First-principles data

[r2SCAN+U] Li3MnV4O12 (space group #1): ΔHf = -2.38 eV atom⁻¹